r2SCAN run on SrSnS3 (No. 167), same cell size and shape as BaSnS3 finished: minimum optical phonon frequency ω_min at the Γ point (imaginary modes negative) = -79.77 cm⁻¹
PBEsol run on Sr4SbBiO (No. 107) finished: minimum optical phonon frequency ω_min at the Γ point (imaginary modes negative) = 57.46 cm⁻¹
r2SCAN run on TiPt5 (No. 65), same cell size and shape as TiRu5 finished: minimum optical phonon frequency ω_min at the Γ point (imaginary modes negative) = 104.7 cm⁻¹
LDA run on bismuth selenochloride (BiSeCl) (No. 156) finished: minimum optical phonon frequency ω_min at the Γ point (imaginary modes negative) = 103.7 cm⁻¹